Cr₃Se₈ (R3̄) by r2SCAN => magnetic moment per atom 0.73 Bohr magnetons per atom